First-principles data

When a pair made of a substitutional vanadium impurity at the Si site and H in an interstitial position in 4H-SiC (4H polytype, charge -1, nearly C3v symmetry, local vibrational mode: the 2nd highest of 3) is calculated with PBEsol at r2SCAN's lattice, the harmonic vibrational frequency is 1221 1/cm.
When MeOH adsorbed on bare zinc-blende ZnS(110) (adsorbed as the whole molecule, 0.82 per square nanometre) is calculated with rev-vdW-DF2//r2SCAN+rVV10 (remark: the same calculation in r2SCAN+rVV10 missed its lab check), the Ead (negative values indicate attraction to the surface) is -0.89 eV.